First-principles data

formula & symmetry & case & functional & remark & result \\
\hline
aluminum (Al) & P-62m, #189 & - & LDA & doubtful: the k-mesh, or the interpolation on it, may be too coarse & N(E) within ~0.2 eV of E$_{F}$ 0.400 states/eV per atom \\
SrAgIn$_{2}$Ge & I4mm, #107 & - & r2SCAN & - & N(E) within ~0.2 eV of E$_{F}$ 0.216 states/eV per atom \\
TaAu5 & P4/mmm & - & HSE06 & - & N(E) within ~0.2 eV of E$_{F}$ 0.357 states/eV per atom; isotropic shear modulus μ (Hill approximation) 43.22 GPa; E$_{Hill}$ 119.2 GPa; C$_{11}$ 225.2 GPa; C$_{12}$ 119.2 GPa; C$_{13}$ 146.8 GPa \\
SrTaN$_{2}$ & R-3m, #166 & at the lattice parameters of CaTaN$_{2}$ & r²SCAN+D3(BJ) & - & N(E) within ~0.2 eV of E$_{F}$ 0.314 states/eV per atom; average band velocity magnitude at E$_{F}$ 6.106 10⁵ m/s \\
orthorhombic Ti$_{3}$Sn & - & - & HSE06 & - & N(E) within ~0.2 eV of E$_{F}$ 0.612 states/eV per atom \\
VMnZn & I4mm & - & optB88-vdW & - & N(E) within ~0.2 eV of E$_{F}$ 0.564 states/eV per atom; average band velocity magnitude at E$_{F}$ 1.509 10⁵ m/s \\
VHfTaC$_{3}$ & Imm2, #44 & - & PBEsol & - & N(E) within ~0.2 eV of E$_{F}$ 0.384 states/eV per atom; isotropic shear modulus μ (Hill approximation) 209.2 GPa; E$_{Hill}$ 508.0 GPa; free-carrier plasma energy averaged over all directions 5.080 eV; orientationally averaged ρλ figure of merit 10.57 10⁻¹⁶ Ω m²; VRH Poisson's ratio 0.214 \\
Mo$_{3}$Rh$_{2}$Pt & P4/mmm, #123 & at the lattice parameters of V$_{3}$Rh$_{2}$Pt & r2SCAN & - & N(E) within ~0.2 eV of E$_{F}$ 0.596 states/eV per atom; free-carrier plasma energy averaged over all directions 6.006 eV; in-plane Drude plasma frequency 6.527 eV; orientationally averaged ρλ figure of merit 10.50 10⁻¹⁶ Ω m²; (ρλ)_ab 9.102 10⁻¹⁶ Ω m²; ρλ along the c-axis 15.13 10⁻¹⁶ Ω m² \\
WCoPt & Imm2, #44 & - & OFR2 & - & N(E) within ~0.2 eV of E$_{F}$ 0.758 states/eV per atom; average band velocity magnitude at E$_{F}$ 4.088 10⁵ m/s \\
NaCl-type chromium monocarbide & - & biaxially strained by -0.8% in the (110) plane & revTPSS & - & N(E) within ~0.2 eV of E$_{F}$ 0.816 states/eV per atom; average band velocity magnitude at E$_{F}$ 2.489 10⁵ m/s; electron spin polarization in an energy window around E$_{F}$ 60.15 %; maximum spin magnetic moment on a single atom 1.781 Bohr magnetons \\
TaPd$_{2}$Al & P4/mmm, #123 & +2% biaxial (001) strain at constant perpendicular cell length & r2SCAN & - & N(E) within ~0.2 eV of E$_{F}$ 0.611 states/eV per atom; average band velocity magnitude at E$_{F}$ 5.452 10⁵ m/s; E$_{strain}$ 15.05 meV/atom; mean in-plane stress (negative in compression) 7.639 GPa \\
Hg$_{2}$GeSiAs$_{4}$ & I-42m, #121 & - & r²SCAN+SOC & - & N(E) within ~0.2 eV of E$_{F}$ 0.148 states/eV per atom \\
SrCaPd$_{2}$Si$_{2}$ & P4mm, #99 & - & vdW-DF-C09 & - & N(E) within ~0.2 eV of E$_{F}$ 0.608 states/eV per atom \\
YSnN$_{2}$ & R-3m, #166 & - & PBEsol & - & N(E) within ~0.2 eV of E$_{F}$ 0.729 states/eV per atom; average band velocity magnitude at E$_{F}$ 2.834 10⁵ m/s; isotropic shear modulus μ (Hill approximation) 68.29 GPa; E$_{Hill}$ 176.1 GPa; C$_{11}$ 234.7 GPa; C$_{12}$ 70.81 GPa \\
Ta$_{2}$Nb$_{4}$C$_{3}$ & P3m1, #156 & - & PBEsol & - & N(E) within ~0.2 eV of E$_{F}$ 0.337 states/eV per atom; isotropic shear modulus μ (Hill approximation) 105.0 GPa; E$_{Hill}$ 275.9 GPa; C$_{11}$ 452.8 GPa; C$_{12}$ 156.1 GPa; C$_{13}$ 133.9 GPa \\
TaVN & P31m, #157 & - & HSE06 & - & N(E) within ~0.2 eV of E$_{F}$ 0.288 states/eV per atom \\